DFT results

CaF2-type cobalt disilicide (r2SCAN structure) was studied in r²SCAN + Boltzmann transport with a constant relaxation time (remark: this method missed its lab check on Hall coefficients for a constant mean free path), where its weak-field ordinary Hall coefficient at 295 K equals 2.33 ×10⁻¹⁰ m³/C.
S_Mo in free-standing monolayer 2H-MoS2 was studied in dielectric-dependent range-separated hybrid r²SCAN, where its charge state with the lowest formation energy at midgap EF equals 0.00 e, its largest stable q (signed) equals 1 e and its minimum stable charge state equals -1 e.
Within one-shot HSE06 on r²SCAN+rVV10 orbitals and geometries, a slab model of the monoclinic HfO2 (100) surface (P21/c, free-standing, 6 cation layers) (with 1 HCl taken up on each face per 27 Å² cell) (remark: not checked against measurements) is found to have a surface formation energy (mean of both faces, relative to the crystal and free HCl at 0 K) of 0.7 J/m^2, a total energy referenced to the bulk monoclinic (P21/c) crystal and isolated HCl molecules at T = 0 K of 203.5 meV per cation and an average adsorption energy E_ads per HCl molecule, referenced to the clean slab (negative if favourable) of -1.879 eV.
tantalum-doped SnO2 (P42/mnm) with [Ta_Sn] = 8.6×10²⁰ cm⁻³ (3.12% of that sublattice) (periodic array of neutral dopants, at the undoped r2SCAN lattice, no spin-orbit coupling) was studied in HSE06 on r²SCAN geometries (remark: this method missed its lab check), where its calculated ΔEg (undoped host, same electron density, jellium background) equals -0.086 eV, its blue shift of the absorption edge of the undoped host at the same electron concentration in jellium equals 1.238 eV, its optical mass of the pristine host at the same free-electron density with compensating jellium equals 0.354 m_e and its unscreened Drude plasma energy with the dopants replaced by jellium at the same free-electron density equals 1.83 eV.
Within HSE06 on r²SCAN geometries, an O atom (bonded to 2 Ga and 1 Zn; 3.20 Å from the defect) at an O vacancy holding one H (charge -1; as H on metal; the missing O was bonded to 1 In, 1 Ga and 1 Zn; nearest metals Zn at 1.8 Å, In at 2.3 Å, Ga at 2.8 Å, Zn at 3.2 Å and Ga at 3.5 Å) in amorphous In-Ga-Zn oxide (In:Ga:Zn = 1:3:2) (remark: such values missed their lab check; a learned potential made the glass; metals trap two of the electrons, and in HSE06 such forms are almost never as stable as charge +1; includes a lasting rearrangement of the glass) is found to have a ¹⁷O quadrupolar coupling constant C_Q of 5.56 MHz.
A Ti atom (bonded to 3 N at 2.07 to 2.10 Å and 2 O at 2.15 to 2.37 Å; 2.1 Å from the defect's centre; in the electrode's outer plane that the polarization points away from) at an O vacancy (1.3 Å outside the electrode's outer plane that the polarization points away from) in a stack of orthorhombic Hf0.5Zr0.5O2 between TiN(111) electrodes with 5.6 more O per nm² was studied in r2SCAN (remark: one small model of the interface; the oxide has a head-to-head domain wall), where its Ti Bader charge (ground state) equals 1.42 e.
Within ωB97M-V//ωB97X-D3(BJ), gaseous V(OMe)2 (name: dimethoxovanadium) is found to have a V(4s) character of the attached electron's orbital at the anion's equilibrium geometry of 59 %, a V(3d) character of the attached electron's orbital at the anion's equilibrium geometry of 26 %, an excess-electron orbital weight outside the occupied free-atom shells (relaxed anion) of 13 % and a root-mean-square radius of the excess electron's orbital at the optimized anion geometry of 2.7 Å.
Within harmonic transition-state theory on RPBE//rev-vdW-DF2, the reaction Al(acac)(CH3)* → Al(CH3)* + acac* on Ru(10-15) (acac: acetylacetonate) (remark: the saddle is mainly another motion than the bond's breaking) is found to have a log10 k_fwd (s⁻¹) at 200 °C of 6.6, a log10 k_fwd (s⁻¹) at 300 °C of 8.0, a log10 k_fwd (s⁻¹) at 400 °C of 9.0 and a log10 of the reverse rate constant in s⁻¹ at 300 °C, per site at unit coverages of 1.8.
A Zn atom (bonded to 4 O; 3.98 Å from the defect) at interstitial H (charge +1; as a hydroxyl; nearest metals Zn at 2.5 Å, Zn at 2.6 Å, In at 2.7 Å, In at 3.0 Å and Zn at 3.3 Å) in In-Ga-Zn oxide (amorphous, 5:1:6 metal atomic ratio) was studied in r2SCAN (remark: not checked against measurements; a learned potential made the glass; without the cell's charged background, about 0.2 eV higher per unit of positive charge; with the core hole its sign may differ), where its Zn 1s BE shift (initial state only) vs. mean Zn BE of the defect-free film equals -0.13 eV and its initial-state Zn 1s core-level shift (CLS) from the same atom's binding energy in the pristine structure equals 0.08 eV.
the aqueous equilibrium [Zn(HSO4)(H2O)5]⁺ ⇌ [Zn(SO4)(H2O)5] + H⁺ (ligand, in any protonation state: sulfate) was studied in PBE0-D3(BJ)/SMD//B3LYP-D4 with no outer waters and a literature proton hydration energy (remark: the same calculation in ωB97M-V/SMD missed its lab check; the method's mean absolute error on like measurements is 4.1 log units), where its acid ionization constant (pK_a) at 25 °C equals -1.0.
Within r²SCAN+rVV10//PBE0-D3(BJ), the gas-phase reaction SiH2I2 → SiHI + HI (remark: the same calculation in ωB97M-V missed its lab check on main-group barriers; the saddle lies below the separated products) is found to have a ΔH‡_298 (single step) of 249.2 kJ/mol.
Within ωB97M-V//PBE0-D3(BJ), the gas-phase reaction Ir(allyl)(chd) + NH3 → Ir(NH2)(chd) + propene (chd: 1,3-cyclohexadiene) (remark: not checked against measurements; the barrier from the reactants' complex may be much higher) is found to have an enthalpy of activation at 298 K (one step, relative to separated reactants) of 72.3 kJ/mol, a ΔG^‡ at 298 K, 1 bar for one step, referenced to isolated reactants of 118 kJ/mol, a ΔG^‡ at 500 K, 1 bar for one step, referenced to isolated reactants of 150 kJ/mol and a ΔG^‡ at 700 K, 1 bar for one step, referenced to isolated reactants of 181 kJ/mol.
Within r²SCAN+rVV10, a surface O atom (bonded to 2 Zn, and to Al of the adsorbate; 0.1 Å below the adsorbate-free surface's top heavy atom) beside the adsorbed product of the step O-AlMeCl* + H2O → O-AlCl(OH)* + CH4 (earlier: AlMe2Cl monomer binds at O-H and loses Me as CH4) on amorphous InGaZnO4 with a surface OH density of 6.9 nm⁻² (coverage 0.86 per nm²) (remark: one small patch, and a learned potential made the glass; the surface is metastable, as it has a lower form; the product may have lower forms) is found to have a minimum O–Zn bond length of 1.90 Å, a longest O-Zn bond distance of 1.97 Å and a surface–adsorbate O–Al bond length of 1.72 Å.
Within r2SCAN, a vacancy of Zr in ZrSiO4 (I41/amd) (charge -2) (remark: such values missed their lab check) is found to have an O 1s binding energy shift relative to defect-free bulk in the initial-state approximation (single atom 2.6 Å from the defect centre) of -1.42 eV, an initial-state Si 2p core-level binding-energy shift relative to the perfect crystal (single atom 3.0 Å from the defect center, lower value of the 2 inequivalent sites at that distance) of -0.99 eV, an initial-state Si 2p core-level binding energy shift relative to the pristine crystal for an atom 3.0 Å from the defect center (higher value of 2 inequivalent site types at that distance) of -0.35 eV, a Si 2p binding energy shift relative to defect-free bulk in the initial-state approximation (single atom 3.5 Å from the defect centre) of -0.20 eV and a Si 2p binding energy shift relative to defect-free bulk in the initial-state approximation (single atom 3.6 Å from the defect centre) of -0.82 eV.
Within B2GP-PLYP-D3(BJ)//ωB97X-D3(BJ), the gas-phase dissociative electron attachment e⁻ + SnH2Ph → SnH2⁻ + Ph (remark: not checked against measurements) is found to have a 0 K thermochemical threshold energy of 1.12 eV.
the aqueous reaction of water with the GaAs model cluster Ga(OH)2(H2O)-AsH2 that breaks the Ga–As bond (2 further explicit waters, in pure water, hydrolysis) was studied in ωB97M-V/SMD//B3LYP-D4 (remark: this method missed its lab check; the metal has fewer neighbors than in many solids, so may react far more easily than its film; the metal may hold too few waters; ωB97M-V's barriers on metals are below measured ones), where its gas-phase electronic energy component of the Gibbs free energy of activation at 25 °C equals -40.3 kJ/mol, its continuum solvation component of the Gibbs free energy barrier at 25 °C equals 69.7 kJ/mol, its zero-point vibrational energy (ZPVE) contribution to the Gibbs energy of activation at 25 °C equals -1.1 kJ/mol, its thermal enthalpy component of the free energy barrier at 25 °C equals -6.9 kJ/mol and its −TΔ‡S (25 °C) equals 59.2 kJ/mol.